F migration toward the interior of NiSi at its Ni/Si-terminated (111) facet, axes b < a < c, the most weakly bound atom of an adsorbed layer of 5.2 F atoms/nm² (4 per cell), with the others left on the surface, from its most stable site up to 2.15 Å deep to that 2.15 to 4.3 Å deep by rev-vdW-DF2 (remark: not checked against measurements; metastable, as a structure with another adatom moved lies lower) → frequency factor at 300 °C 5.2e+12 s⁻¹